Computed values

When tetragonal InAgZr2 (110) [P4/mmm] (film thickness 4.4 Å) is calculated with HISS, the work function Φ is 3.9 eV.
When hexagonal Al3PdMg3Ge2 (10-10) [P-62m] (film thickness 11.7 Å) is calculated with LDA, the work function Φ is 4.1 eV.
We ran HSE06 on trigonal Al2CuRu3 (10-10) [P-3m1] (film thickness 7.3 Å) and found that its work function Φ is 4.8 eV.
We ran HISS on tetragonal PdTa5 (110) [P4/mmm] (film thickness 7.0 Å) and found that its work function Φ is 4.7 eV.
When trigonal Nb3TiC2P2 (11-20) [P3m1] (film thickness 8.1 Å) is calculated with r2SCAN, the work function Φ is 4.0 eV.
We ran r²SCAN+rVV10 on the (100) surface of CaScTaIr2 [I-4m2] (4.3 Å film) and found that its work function Φ is 3.4 eV.
We ran r²SCAN+SOC on tetragonal Mg2Ba3 (110) [P4/mmm] (film thickness 9.1 Å) and found that its work function Φ is 2.5 eV.
When monoclinic Sc6SeS5 (010) [C2/m] (film thickness 11.0 Å) is calculated with SG4, the work function Φ is 2.8 eV.
We ran optB86b-vdW on hexagonal GaMg2 (0001) [P63/mmc] (film thickness 21.6 Å) and found that its work function Φ is 3.8 eV.
When cubic ZnAuPdSc (110) [F-43m] (film thickness 11.3 Å) is calculated with HSE06, the work function Φ is 4.0 eV.
We ran HSEsol on the (101) surface of ScAgAs2 [P4/nmm] (10.7 Å film) and found that its work function Φ is 3.4 eV.
We ran r2SCAN on cubic ZnRhSb (110) [F-43m] (film thickness 12.8 Å) and found that its work function Φ is 4.6 eV.